{"compound": "near-interfacial V_Si center in a Si3N4-on-Si(111) stack", "system": "1.7 Å into Si from interface 1, 4-fold Si-coordinated site", "method": "hybrid DFT (HSE06)", "remark": "one site in one model; one charge is only metastable; this method missed its lab check; includes rebonding", "vertical CTL (-1 → -2) referenced to the Si VBM [eV]": 1.50, "relaxation energy after the vertical transition from charge -1 to -2 [eV]": 0.33, "vertical CTL (-2 → -1) referenced to the Si VBM [eV]": 0.90, "relaxation energy after the vertical transition from charge -2 to -1 [eV]": 0.27, "total mass-weighted displacement, -1/-2 [amu^½ Å]": 2.6}
{"compound": "near-interfacial V_Si center in a SiO2-on-Si(111) stack", "system": "7.8 Å into Si from interface 2, 4-fold Si-coordinated site", "method": "hybrid DFT (HSE06)", "remark": "one site in one model; a nearby site is lower; a lower state of another sort isn't counted; this method missed its lab check", "vertical CTL (0 → -1) referenced to the Si VBM [eV]": 1.00, "relaxation energy after the vertical transition from charge 0 to -1 [eV]": 0.20, "vertical CTL (-1 → 0) referenced to the Si VBM [eV]": 0.63, "relaxation energy after the vertical transition from charge -1 to 0 [eV]": 0.17, "total mass-weighted displacement, 0/-1 [amu^½ Å]": 2.6}